Simulation summary

formula & space group & case & theory & remark & result \\
\hline
Ca2V2O7 & C2/m & - & HSE06 & - & smallest interatomic separation 1.676 Å \\
B$_5$P$_2$AsSb$_2$ & C2 & - & PET-MAD-S 1.6 (machine-learned potential) & - & Hill shear modulus 117.5 GPa; isotropic Young's modulus in the Voigt–Reuss–Hill (VRH) scheme 273.3 GPa; Hill-averaged Poisson ratio 0.163; estimated Vickers hardness (empirical correlation) 17.75 GPa; polycrystalline longitudinal sound velocity 7.613 km s⁻¹; transverse elastic wave velocity in the polycrystal 4.833 km s⁻¹ \\
ordered PbSe$_{0.4}$Te$_{0.6}$ (100) & Immm & 4.4 Å thick film & r2SCAN+rVV10 & doubtful: the cells may differ in a second way, such as a distortion that only some of them made, so their differences needn't come from the stated change & ionisation energy 4.7 eV \\
platinum selenide (PtSe) & Fm-3m & - & HSE06 & - & calculated energy band gap 0.0 eV \\
strontium ruthenium iron oxide (Sr$_4$RuFe$_3$O$_{12}$) & P4/mmm & neutral native oxygen interstitial, 40-site supercell & optPBE-vdW & doubtful: the cells may be in different spin or electronic states, so their differences needn't come from the stated change & DOS within ~0.4 eV of E$_F$ 0.358 states/eV per atom; spin polarization ratio near the Fermi energy -12.78 %; total magnetic moment per cell 18.83 Bohr magnetons \\
WRh8 & - & (110) film, about 11 Å thick ({100} on the underlying cubic axes), with Pd for the outermost Rh & HSE06 & - & DOS within ~0.2 eV of E$_F$ 0.556 states/eV per atom \\
Ag$_2$Al intermetallic & Cm & neutral silver vacancy (site 3 of 4), 36-site supercell & r2SCAN+D4 & - & DOS within ~0.4 eV of E$_F$ 0.270 states/eV per atom \\
vanadium nickel telluride (VNi$_2$Te$_3$) & P2$_1$/m & neutral tellurium-on-nickel antisite (8-fold site), 24-site supercell, all Δμ = 0 relative to the elemental phases & HSE06+D3(BJ) & doubtful: it includes the strain energy of another functional's geometry & ΔE$_f$ 1.7 eV \\
ordered HgSe$_{0.5}$Te$_{0.5}$ & R3m & cadmium replacing mercury (next to 4 Te), site fraction 1/16 & LC-ωPBE & - & calculated largest energy gap near the Fermi level 3.716 eV; calculated occupied-unoccupied gap 3.716 eV \\
rubidium cadmium tin chloride (Rb$_2$CdSnCl$_6$) & R-3 & (10-10) surface, 4.4 Å thick film & r2SCAN & - & nearest-neighbor distance averaged over all atoms 2.645 Å; slab thickness d between the centres of the outermost atoms 3.484 Å; smallest interatomic separation 2.490 Å \\
Ca$_3$Bi$_3$As$_2$PS$_3$ & Cm & - & MACE-MPA-0 (machine-learned potential) & - & Hill shear modulus 28.83 GPa; isotropic Young's modulus in the Voigt–Reuss–Hill (VRH) scheme 72.39 GPa; Hill-averaged Poisson ratio 0.256; polycrystalline longitudinal sound velocity 4.014 km s⁻¹; transverse elastic wave velocity in the polycrystal 2.300 km s⁻¹; θ$_D$^el 256.8 K \\
BaH$_2$O$_7$Cl$_2$ & C2/c & bromine replacing chlorine, site fraction 1/4 & AM05 & - & calculated largest energy gap near the Fermi level 4.766 eV; calculated occupied-unoccupied gap 4.766 eV \\
cadmium zinc sulfide (Cd$_4$Zn$_3$S$_7$) & Imm2 & arsenic replacing sulfur (site 4 of 7), site fraction 1/14 & AM05 & doubtful: it includes the strain energy of another functional's geometry & substitution energy E$_{sub}$ 2.4 eV \\
In$_4$Al$_2$P$_3$As$_3$ & P3m1 & lead replacing aluminum (site 1 of 2), site fraction 1/8 & HSEsol & - & calculated occupied-unoccupied gap 0.000 eV \\
gamma-Si3N4 & Fd-3m & Rh substituting for Si (4-fold site), 4.17% Rh & r2SCAN & - & lattice constant a 7.774 Å; mean dopant–neighbour distance over the 4 closest atoms 1.950 Å; volumetric strain based on volume per atom 1.718 % \\
Mg4NbRh5 & P4/mmm & (101) surface, 12.2 Å film & rev-vdW-DF2 & doubtful: it includes the strain energy of another functional's geometry & γ$_{surf}$ 2.1 J m⁻² \\
Ga$_3$P$_2$As (010) & Cc & 5.8 Å thick film & HSE06 & - & ionisation energy 5.8 eV \\
Ti$_2$W intermetallic & P2$_1$/m & (010) surface, 4.5 Å thick film & r2SCAN & - & DOS within ~0.2 eV of E$_F$ 1.460 states/eV per atom \\
gadolinium manganese copper oxide (GdMn$_4$Cu$_3$O$_{12}$) & Im-3 & neutral manganese-on-copper antisite, 40-site supercell, all Δμ = 0 relative to the elemental phases & PBEsol & - & ΔE$_f$ -1.8 eV \\
SrPdAl3 & - & (100) film, about 13 Å thick, with Sn for the outermost Al & HSE06 & - & calculated energy band gap 0.0 eV \\
Al$_4$PAs$_2$Sb & I-42m & zinc replacing aluminum, site fraction 1/16 & r2SCAN & - & lattice constant a 5.736 Å; unit-cell edge length c 11.53 Å; mean dopant–neighbour distance over the 4 closest atoms 2.493 Å; volumetric strain based on volume per atom -0.170 % \\
Cd$_3$Zn$_3$SeTe$_5$ & P1 & silver replacing cadmium (site 2 of 3), site fraction 1/6 & HSE06 & - & calculated largest energy gap near the Fermi level 1.008 eV; calculated occupied-unoccupied gap 0.000 eV \\
CdZn4S3Se2 & I-4m2 & (100) surface, 7.8 Å film & vdW-DF2 & - & E$_{vac}$ − E$_{CBM}$ 4.4 eV \\
HfTaS2Se2 & Cm, monoclinic & - & LDA & doubtful: it includes the strain energy of another functional's geometry & E$_f$ -1.2 eV/atom \\